Crystal	Case	Functional	Remark	IR intensity per cell with the field normal to the surface [km/mol]
α-cristobalite SiO2(101) with 4.9 single silanols per nm²	band of the bend of OH bonded to Hf and Si (one mode per cell) at the reacting site after the step Hf-O-H* + Hf(NMe2)4 → Hf-O-Hf(NMe2)3* + HNMe2 (earlier: HfCl4 binds at O-H and loses Cl as HCl, then H2O replaces the grafted group's Cl with OH, releasing HCl (three times)), 1.6 nm² cell	rev-vdW-DF2	not checked against measurements; the product may have lower forms	0.2